Simulation summary

compound; system; theory; remark; energy of the initial state relative to the neutral dangling bond alone, H2 in the gas and an electron at the conduction edge of In0.5Ga0.5As [eV]; energy of the transition state relative to the neutral dangling bond alone, H2 in the gas and an electron at the conduction edge of In0.5Ga0.5As [eV]; energy of the final state relative to the neutral dangling bond alone, H2 in the gas and an electron at the conduction edge of In0.5Ga0.5As [eV]
As_2O≡Ga• defect near the interface of Al₂O₃ on cation-ended In₀.₅Ga₀.₅As(001); 0.5 Å into the In0.5Ga0.5As from interface 1, the upper cation-terminated (001) face of In0.5Ga0.5As against Al2O3, total charge -1, reaction: Ga-H + H in a bond of the channel → bare Ga + H2; DFT-HSE06; "one path at one site in one model; the bonds that change differ from those named; not checked against measurements"; 0.31; 0.81; 0.49